Calculations on TiSi2(010) (Fddd)/PrOBr(001) with r2SCAN+rVV10 with HSE06 band edges (remark: this method failed a lab check: a barrier's change between two metals on one substrate; 4f levels left out) yield an electron barrier of 1.53 eV and a hole barrier of 3.85 eV. With r2SCAN meta-GGA, we obtain for CuZn2GaO4 (space group Pmn2_1) a bulk modulus of 127 GPa.